Computed values

formula & system & theory & density of states N(E) averaged over approximately EF ± 0.4 eV [states/eV per atom] & degree of spin polarisation around EF [%] & total spin moment ms of the cell [μB] & largest local magnetic moment (spin contribution) [μB] \\
\hline
A15 Nb₃Au & vanadium-on-niobium substitution, 16.7% V & r2SCAN+D3(BJ) & 0.981 & 15.13 & 2.204 & 1.571 \\